Ta5N6 [P6_3/mcm, no. 193], F bound to the Ta vacancy, energetically most favorable Ta site, F adjacent to 2 Ta and 4 N, including the cost of creating the vacancy, HF as F source with H2 as by-product, elemental Ta reference
functional: r2SCAN+rVV10 on rescaled r2SCAN geometries
remark: not checked against measurements; the real crystal is probably full of vacancies, unlike this ideal one; a site further from the vacancy may bind it more
dissolution energy neglecting zero-point vibrations: 2.39 eV
solution energy including r2SCAN zero-point energy: 2.36 eV

reaction Mo((CH3)3CN)2(N(CH3)2)2(g) + 3 SiH2I2(g) → MoSi2(s) + 2 (CH3)3CNH2(g) + 2 CH3NCH2(g) + SiI2(g) + 4 HI(g)
functional: optB88-vdW//rev-vdW-DF2
remark: this method missed its lab check, putting depositions too far uphill
reaction energy from total electronic energies: 3.77 eV
Gibbs free energy change at 200 °C for gaseous reactants and products each at 1 bar: 0.33 eV
Gibbs free energy change at 300 °C for gaseous reactants and products each at 1 bar: -0.35 eV
Gibbs free energy change at 400 °C for gaseous reactants and products each at 1 bar: -1.03 eV

the reaction Ti(NH3)CpCl* → TiCpCl* + NH3* on N/Ti-terminated TiN(100)
functional: harmonic transition-state theory on RPBE//rev-vdW-DF2
200 °C forward rate constant, log10(k/s⁻¹): 12.5
300 °C forward rate constant, log10(k/s⁻¹): 12.6
400 °C forward rate constant, log10(k/s⁻¹): 12.7
300 °C reverse rate constant per site at unit coverages, log10(k/s⁻¹): 9.1

slab model of the antipolar orthorhombic Pbca ZrO2 (001) surface (free-standing, 6 cation layers), Miller indices on a 10.1 × 5.3 × 5.1 Å lattice, bare, 1 La dopant(s) on Zr sites + 1 H interstitial(s) per 53 Å², dopants in the first cation plane
functional: PBEsol on r2SCAN+rVV10 geometries
remark: not checked against measurements; includes a lasting rearrangement of the host
solution energy relative to hexagonal La2O3, H2O and monoclinic ZrO2: -2.058 eV per La
doping-induced change in the vacuum level difference (dopant-side surface minus opposite surface): -0.34 eV

gas-phase protolysis PtH2(MeCp)(CH3) + H2 → PtH3(MeCp) + CH4
functional: PW6B95-D3(BJ)//ωB97X-D3(BJ)
remark: the same calculation in ωB97M-V missed its lab check on activation energies; part of the path wasn't followed, so the barrier may be higher
ΔH‡ (298 K, singlet path, vs. separated reactants): 190.8 kJ mol⁻¹

gas-phase addition MoO2(acac)2 + Si2H6 → MoO(SiH3O)(SiH3)(acac)2, acac: acetylacetonate
functional: ωB97X-D3(BJ)
net charge on the Mo atom in reactant 1 by Hirshfeld partitioning: 0.93 e
Si-Si bond length (reacting bond, second reactant): 2.33 Å
Mayer bond order of the reacting Si–Si bond in the second reactant: 0.95
q(Si) (Hirshfeld, reacting atom of reactant 2): 0.2 e

restructured form of amorphous Al2O3 with F, recoil ejection of Al from the surface, outward normal recoil of Al (3 Al-O, 1 Al-F surface bonds, depth 2.74 Å below the top atom), cell area 1.11 nm², 0 K
functional: r2SCAN molecular dynamics
remark: not checked against measurements; it probably comes clear as an ion, and the cost of making it neutral is counted; a learned potential made the glass
recoil energy at the ejection threshold: 20.2 eV
ratio of threshold recoil energy to frozen-atom removal energy: 1.18

one antimony atom on free-standing monolayer 1H-MoTe2 with one molybdenum vacancy
functional: r2SCAN+rVV10
remark: this method missed its lab check
E_bind at the most favourable binding site, free-atom reference, positive when bound: 3.16 eV
transition-state energy for penetration relative to the free atom: -1.06 eV
formation energy at the most stable site, referenced to bulk Sb: -0.37 eV
energy relative to bulk Sb at the transition state for passing through: 1.73 eV
energy at the most stable site relative to an adatom on the pristine sheet: -2.76 eV
transition-state energy of through-layer migration, adatom on the pristine layer as reference: -0.66 eV

hydroxylated β-Ga2O3(010) with 5.8 terminal and 5.8 bridging OH/nm², reaction OH* + N2H4 → NHNH2* + H2O (surface group's replacement), 1.37 nm² simulation cell
functional: transition-state theory on rev-vdW-DF2//r2SCAN+rVV10
remark: not checked against measurements; the barrier may be largely the molecule's release from another site; the products lie above the transition state
common logarithm of the barrier-crossing frequency per free site, in s⁻¹, from the gas at 1 Torr and 300 °C: 3.2
common logarithm of the barrier-crossing frequency per free site, in s⁻¹, from the gas at 1 Torr and 400 °C: 2.9
log10[k(100 °C)/s⁻¹], starting from the adsorbed state: -0.4
log10[k(200 °C)/s⁻¹], starting from the adsorbed state: 2.4
log10[k(300 °C)/s⁻¹], starting from the adsorbed state: 4.2
log10[k(400 °C)/s⁻¹], starting from the adsorbed state: 5.4

gaseous ZnMe2(PH3), name: dimethyl(phosphine)zinc
functional: binary-encounter-Bethe (BEB) theory on G0W0 levels//ωB97X-D3(BJ)
remark: not checked against measurements
10 eV total electron ionisation (EI) cross-section: 0.163 Å²
12 eV total electron ionisation (EI) cross-section: 0.760 Å²
15 eV total electron ionisation (EI) cross-section: 2.43 Å²
20 eV total electron ionisation (EI) cross-section: 5.88 Å²
30 eV total electron ionisation (EI) cross-section: 10.7 Å²
50 eV total electron ionisation (EI) cross-section: 14.3 Å²

gaseous MoCl4(thf)2, name: tetrachlorobis(tetrahydrofuran)molybdenum
functional: G0W0@ωB97X-D3(BJ)//ωB97X-D3(BJ)
remark: not checked against measurements
binding energy of the occupied level numbered 37 from the HOMO, degenerate sets counted once: 24.6 eV
binding energy of the occupied level numbered 38 from the HOMO, degenerate sets counted once: 24.7 eV
binding energy of the occupied level numbered 39 from the HOMO, degenerate sets counted once: 25.9 eV
binding energy of the occupied level numbered 40 from the HOMO, degenerate sets counted once: 33.1 eV

gaseous AsCl2(hmds)⁺, doublet, cation of: (bis(trimethylsilyl)amino)dichloroarsine
functional: ωB97X-D3(BJ)
shortest central atom–ligand distance d(As–Cl): 2.135 Å
longest As–Cl distance from the central atom to a ligand: 2.152 Å
distance between the arsenic and nitrogen atoms: 1.887 Å
Cl–As–Cl interatomic angle: 99 deg
smallest ∠(Cl–As–N): 93 deg
largest ∠Cl–As–N: 103 deg

amorphous In-Ga-Zn-O (In:Ga:Zn = 3:1:1), Zn atom (neighbours O at 1.88, 1.91 and 1.93 Å; nearest metal In at 3.02 Å), pristine structure from quench run 6
functional: r2SCAN ΔSCF
remark: not checked against measurements; a learned potential made the glass
Zn 2p core-level binding energy shift relative to the Zn average in the defect-free film: 0.85 eV

In-Zn-O in the amorphous phase (In:Zn at. ratio 2:1), In atom (neighbours O at 2.10, 2.20, 2.25, 2.27 and 2.42 Å; H at 1.80 Å; nearest metal In at 3.02 Å; 1.8 Å from the defect) at interstitial H (charge -1; as H on metal; nearest metals In at 1.8 Å, In at 1.9 Å, Zn at 2.9 Å, In at 3.0 Å and In at 3.2 Å)
functional: HSE06 on r2SCAN geometries
remark: such values missed their lab check, which had only other elements; a learned potential made the glass; usually not the lowest form at this charge
C_Q(¹¹⁵In): -301 MHz
η (EFG): 0.28

Si [P6_3/mmc, no. 194], hexagonal-diamond structure, in tension along [10-10], other stresses relaxed
functional: DFT-r2SCAN
interatomic distance for the most elongated Si–Si neighbor pair under 12.5% tensile strain: 2.542 Å
interatomic distance for the most elongated Si–Si neighbor pair under 15% tensile strain: 2.589 Å
interatomic distance for the most elongated Si–Si neighbor pair under 17.5% tensile strain: 2.641 Å
interatomic distance for the most elongated Si–Si neighbor pair under 20% tensile strain: 2.689 Å
interatomic distance for the most elongated Si–Si neighbor pair under 22.5% tensile strain: 2.729 Å
interatomic distance for the most elongated Si–Si neighbor pair under 25% tensile strain: 2.777 Å

a-SiC:H (42 at.% H, Si40C44H60), reaction Si-H + HBr → Si-Br + H2 of one molecule with one Si-H bond, typical bond, 1.48 Å, Si bonded to 1 H, 1 C, 2 Si, leaving H bonded to 1 Si
functional: r2SCAN+rVV10
remark: not checked against measurements; the glass is a bond-switching model; other bonds change too; the molecule is no longer intact at the start; includes a lasting rearrangement of the glass
energy of the molecular precursor state relative to the gas-phase molecule plus the empty glass: -0.24 eV

amorphous In-Ga-Zn-O (In:Ga:Zn = 5:1:6), In atom (bonded to 5 O and 1 H; to 5 O without the defect; 2.24 Å from the defect) at an O vacancy with one H 2.7 Å away (charge -1; as H on metal; the missing O was bonded to 1 In, 1 Ga and 1 Zn; the metals nearest to the vacant site are Ga at 1.6 Å, Zn at 1.7 Å, In at 2.3 Å, Zn at 3.2 Å and Zn at 3.7 Å)
functional: HSE06 on r2SCAN geometries
remark: such values missed their lab check, which had only other elements; a learned potential made the glass; it may ionize in a larger cell; metals trap two of the electrons, and in HSE06 such forms are almost never as stable as charge +1
C_Q(¹¹⁵In): 202 MHz

(110) surface of niobium carrying 0.8 F per nm² on the terrace, etch step *NbO + *F → NbOF(g) (the Nb is an adatom, and takes F from the terrace), in-plane supercell area: 1.23 nm2
functional: r2SCAN+rVV10
remark: not checked against measurements; a higher saddle may lie on the way
activation energy E_a: 0.37 eV

gaseous Mo(NH2)Cl3
functional: ωB97X-D3(BJ)
electric dipole magnitude: 3.62 D

CH2C(C)CH2* → CH2CC* + CH2* on Al-terminated Ni2Al3(10-11)
functional: optB88-vdW//rev-vdW-DF2
remark: not checked against measurements
Δ_rE for separately adsorbed species: 0.19 eV

m-HfO2, Si_Hf–Sc_Hf, charge 0, spin 1/2, about C1 symmetry, nucleus: Si with 5 O at 1.67 to 1.84 Å, part of the defect, 1.73 Å from the atom with the most spin
functional: PBEsol on HSE06 geometries
remark: a lower, rearranged state exists; the isotropic part lacks core polarization
²⁹Si a_iso: 17.9 MHz
anisotropic ²⁹Si hyperfine constant b (A∥ = a + 2b): -0.47 MHz

Er_Al at the 180° domain wall parallel to (11-20) in hexagonal wurtzite AlN, (11-20) armchair IDB, defect in the 0 charge state, 107 Å² of wall per defect, wall constrained to stay flat while moving
functional: HSE06 on r2SCAN+rVV10 geometries
remark: not checked against measurements
barrier to the wall stepping through the defect in the more favorable direction: 1.834 eV
barrier to the wall stepping through the defect in the less favorable direction: 1.835 eV
overall energy barrier for the domain wall to pass the defect, easier direction: 2.127 eV
overall DW propagation barrier across the defect site (harder direction): 2.127 eV
clean-wall barrier for an equal wall area: 2.017 eV

wurtzite GaN, F_i–Mg_Ga, q = 0, point group Cs
functional: HSE06 at r2SCAN's lattice
F-N bond distance at the defect site: 1.451 Å
Mg-F bond distance at the defect site: 1.863 Å

amorphous Ga-Zn oxide (Ga:Zn = 1:1), Ga atom (bonded to 4 O; 3.66 Å from the defect) at interstitial H (charge -1; as a hydroxyl; nearest metals Zn at 2.2 Å, Ga at 2.5 Å, Zn at 2.5 Å, Zn at 2.7 Å and Ga at 3.0 Å)
functional: DFT-r2SCAN
remark: not checked against measurements; a learned potential made the glass; metals trap two of the electrons; without the cell's charged background, about 0.2 eV higher per unit of positive charge; with the core hole its sign may differ
initial-state Ga 1s core-level shift (CLS) from the mean Ga binding energy in the defect-free film: 0.01 eV
initial-state ΔBE(Ga 1s) vs. the same atom without the defect: 0.00 eV